Simulation summary

crystal  space group  case  theory  remark  result  experiment
Hf4CN3  Amm2, No. 38  -  DFT-r2SCAN  -  average volume per atom 12.2 Å^3/atom  -
Zr3Pb  P63/mmc, No. 194  -  DFT-r2SCAN  without LO-TO splitting  ω_max(Γ) 195 cm^-1  -
laitakarite (Bi4Se3)  -  under uniaxial strain of -1.5% in the [1-100] direction  r2SCAN+D3(BJ)  -  average strain perpendicular to the loading direction 0.617 %  -
HgNi  Pm-3m, No. 221  (001) biaxial strain, ε = -2.25%  rev-vdW-DF2  without LO-TO splitting  ω_max(Γ) 184 cm^-1  -
CsIBr2  P63/mmc, No. 194  -  BEEF-vdW  doubtful: it relaxed to a cell whose proportions differ from the given one's by over 8%; without LO-TO splitting  ω_max(Γ) 189 cm^-1  -
Nb2Ni3RhAl6  I4mm, No. 107  at 5 GPa  optB86b-vdW  -  calculated band-gap energy 0.00 eV  -
In2S3  C2/m  -  DFT-HSE06  -  calculated direct gap E_g,dir 1.864 eV  In2S3 (β, I41/amd): smallest direct gap = 2.03 eV (300 K, optical)
chalcopyrite CdSiAs2  I-42d  +1.5% shear strain between [110] and [001]  MACE-MPA-0 (machine-learned potential)  -  lowest zone-center optical phonon frequency (negative if imaginary) 45.13 cm^-1  -
Na2ZnGeSeS3  Cm, No. 8  -  DFT-PBEsol  -  electron effective mass m* 0.24 m0  -
LiIn3As2Te2  P-4m2, No. 115  -  DFT-HSE06  -  calculated band-gap energy 1.14 eV  -
AgBSe2  I-42d, No. 122  -  DFT-HSE06  -  average volume per atom 19.1 Å^3/atom  -
AuAlS2  P42/m  -  DFT-PBEsol  without LO-TO splitting  ω_max(Γ) 495 cm^-1  -
Fr2MoAgCl6  Fm-3m, No. 225  -  DFT-HSE06  without LO-TO splitting  ω_max(Γ) 296 cm^-1  -
CdPtSn2O6  Cmmm, No. 65  under uniaxial strain of +1.5% in the [001] direction  DFT-HSE06  -  strain energy 2.171 meV per atom; axial stress under uniaxial loading (tensile positive) 3.728 GPa  -
HfZrSnS6  Cm  +2% biaxial strain in the (001) plane  evGW0@PBEsol  -  calculated band-gap energy 1.48 eV  -
ZrNi4Sn  F-43m  on the lattice of ZrNi4Zn  DFT-r2SCAN  -  average nearest-neighbor distance 2.508 Å; average distance from the Sn site to its 16 nearest neighbors 2.813 Å  -